DFT results

Within r²SCAN+rVV10, Na₃CeSc₃Se₈ in R-3m is found to have a VB1–VB2 splitting of 0.00 eV. Within r²SCAN+rVV10, Cs2AgIrCl6 in Fm-3m is found to have a VB1–VB2 splitting of 0.00 eV. BaCuAsSe3 in P21/m was studied in r²SCAN+rVV10, where its VB1–VB2 splitting equals 0.33 eV. Li₂ScGaCl₆ in R3 was studied in r²SCAN, where its VB1–VB2 splitting equals 1.42 eV. Within r²SCAN+rVV10, RbInI3 in P-1 is found to have a VB1–VB2 splitting of 0.30 eV. C₂₀H₁₂Cl₂HgN₂ in P2/c was studied in r²SCAN+rVV10, where its VB1–VB2 splitting equals 0.00 eV. Within r²SCAN+rVV10, Na₂InSbCl₆ in R3 is found to have a VB1–VB2 splitting of 1.07 eV. Within r²SCAN+rVV10, C₉H₁₀N₄O₂ in P-1 is found to have a VB1–VB2 splitting of 0.02 eV. Zn₄B₆O₁₂S in I-43m was studied in r²SCAN, where its VB1–VB2 splitting equals 0.00 eV. NaInGa₂Cl₈ in P-3 was studied in r²SCAN+rVV10, where its VB1–VB2 splitting equals 0.36 eV. Within r²SCAN, Ag₂HgSiS₄ in I-42m is found to have a VB1–VB2 splitting of 0.48 eV. Within r²SCAN, CaCF in C2/m is found to have a VB1–VB2 splitting of 0.96 eV.